HSE06 gives TbSF [P4/nmm] (remark: 4f levels left out) a calculated direct band gap of 2.17 eV. r²SCAN predicts that neptunium dioxide (NpO2) [Fm-3m, #225] has a site-resolved magnetic moment (Np) of 2.69 Bohr magnetons. r²SCAN+rVV10 gives RbTlCuI3 [Cmcm, #63] a cell volume per atom of 38.2 Å3/atom. r²SCAN+rVV10 gives NaLiHfTe3 [P2_1/m, #11] a calculated direct band gap of 0.58 eV and a bandgap calculated with spin–orbit coupling (SOC) of 0.33 eV. r²SCAN gives La2IrAgAl [P2_1/m, #11] an interband contribution to ε2 at 0.5 eV of 79, an interband contribution to ε2 at 0.75 eV of 59, an interband contribution to ε2 at 1 eV of 37, an interband contribution to ε2 at 1.25 eV of 26, an interband contribution to ε2 at 1.5 eV of 22 and an interband contribution to ε2 at 2 eV of 16. r²SCAN+rVV10 predicts that ordered Cs1.5K0.5Se [P-4m2, #115] has an in-plane (ab) electron effective mass of 0.35 mₑ and a conduction-band effective mass along c of 0.36 mₑ. r²SCAN predicts that Zn2Al7 [P-31m] has an electric field gradient (EFG) Vzz at zinc nuclei of -0.96 ×10²¹ V/m², an EFG asymmetry (Zn) of 0.00, a modulus of the zinc nuclear quadrupole coupling e²Qq/h of 2.83 MHz and a highest nuclear quadrupole resonance frequency of zinc of 0.848 MHz. r²SCAN+U gives Eu2NiO4 [I4/mmm, #139] a ΔEf of -2.59 eV atom⁻¹. r²SCAN gives GdAl [Pbcm, #57] a Gd 5d electron count per atom (filled states) of 2.2, a Gd 5d-band center vs. EF (occupied states) of -1.61 eV, a Gd 4f electron count per atom (filled states) of 7.0, a Gd 4f-band center vs. EF (occupied states) of -5.35 eV, an Al 3p electron count per atom (filled states) of 2.3 and an Al 3p-band center vs. EF (occupied states) of -2.21 eV. r²SCAN gives Cs2CuF8 [C2/m, #12] a mean Bader effective charge QB of Cs of 0.95 e, a mean Bader effective charge QB of Cu of 1.82 e and a mean Bader effective charge QB of F of -0.46 e. r²SCAN predicts that LaYZn2Ge2 [P6_3/mmc, #194] has a R at λ = 450 nm of 46 %, a R at λ = 550 nm of 48 %, a R at λ = 633 nm of 55 % and a R at λ = 650 nm of 55 %. r²SCAN+U gives NiNbO4 [I4_1md, #109] a Ni–O nearest-neighbor distance of 1.91 Å and a Nb–O nearest-neighbor distance of 1.93 Å. r²SCAN+rVV10 gives PtIr2Te6 [C2/m, #12] an interband contribution to ε2 at 0.5 eV of 30, an interband contribution to ε2 at 0.75 eV of 24, an interband contribution to ε2 at 1 eV of 18, an interband contribution to ε2 at 1.25 eV of 16, an interband contribution to ε2 at 1.5 eV of 16 and an interband contribution to ε2 at 2 eV of 19. r²SCAN shifted to the HSE06 gap gives La10MgTi7O30 [P3, #143] a refractive index n (λ → ∞) of 2.22, an electronic contribution to the dielectric constant of 4.91, a real refractive index (589 nm) of 2.28, a long-wavelength refractive-index anisotropy of 0.107, a refractive-index anisotropy at 589 nm of 0.116 and an Abbe number Vd of 27. HSE06 gives Sr2SiO3Cl2 [I4/m, #87] a calculated E_gap of 6.69 eV. r²SCAN predicts that LiCa2Fe2N3 [C2/c, #15] has an electron effective mass along an axis tilted 14 degrees from [101] of 0.56 mₑ, an electron effective mass along an axis tilted 14 degrees from [10−1] of 3.0 mₑ and an electron effective mass me* along the b direction of 4.2 mₑ.